Simulation summary

formula; case; functional; remark; result
Pca2₁ Hf0.5Zr0.5O2 with 6.25% Sn on the cation sites; (111) film at +2% biaxial strain, one quasi-random Hf15Zr15Sn2O64 cell, single domain, axis 1 the long one and 3 along the polarization as counted from fluorite; DFT-LDA; not checked against measurements; "elastic constant C11 304 GPa; elastic constant C22 378 GPa; elastic constant C33 369 GPa; elastic constant C23 115 GPa; elastic constant C13 79 GPa; elastic constant C12 112 GPa"
polar orthorhombic HfO2 (space group Pca2_1) with 6.25% of the cations replaced by Ca and 12.5% by Nb; stress-free, one quasi-random Hf26Nb4Ca2O64 cell, single domain, axis 1 the long one and 3 along the polarization as counted from fluorite; r2SCAN meta-GGA; "not checked against measurements; linear only in small strains"; "elastic constant C11 323 GPa; elastic constant C22 388 GPa; elastic constant C33 386 GPa; elastic constant C23 128 GPa; elastic constant C13 102 GPa; elastic constant C12 123 GPa"
polar orthorhombic Hf0.5Zr0.5O2 (space group Pca2_1) with 9.38% of the cations replaced by Al and 9.38% by V; stress-free, one quasi-random Hf13Zr13Al3V3O64 cell, single domain, axis 1 the long one and 3 along the polarization as counted from fluorite; r2SCAN+rVV10; not checked against measurements; "elastic constant C11 198 GPa; elastic constant C22 329 GPa; elastic constant C33 359 GPa; elastic constant C23 129 GPa; elastic constant C13 68 GPa; elastic constant C12 75 GPa"
wurtzite Zn0.67Mg0.33O doped with In (4.17% of cation sites), charge-compensated by cation vacancies (2.08% of cation sites); stress-free, one quasi-random Zn29Mg16In2O48 cell, single domain; DFT-LDA; not checked against measurements; "elastic constant C11 201 GPa; elastic constant C12 123 GPa; elastic constant C13 106 GPa; elastic constant C33 167 GPa; elastic constant C44 42 GPa"
polar orthorhombic (Pca21) ZrO2 with Zn on 6.25% of the cation sites and Mo on 6.25% of the cation sites; stress-free, one quasi-random Zr28Zn2Mo2O64 cell, single domain, axis 1 the long one and 3 along the polarization as counted from fluorite; r2SCAN meta-GGA; not checked against measurements; "elastic constant C11 217 GPa; elastic constant C22 330 GPa; elastic constant C33 341 GPa; elastic constant C23 99 GPa; elastic constant C13 47 GPa; elastic constant C12 67 GPa"
V- and N-doped o-HfO2 (Pca2₁), V on 12.5% of cation sites and N on 6.25% of anion sites; stress-free, one quasi-random Hf28V4O60N4 cell, single domain, axis 1 the long one and 3 along the polarization as counted from fluorite; DFT (PBEsol); not checked against measurements; "elastic constant C11 262 GPa; elastic constant C22 367 GPa; elastic constant C33 350 GPa; elastic constant C23 130 GPa; elastic constant C13 77 GPa; elastic constant C12 117 GPa"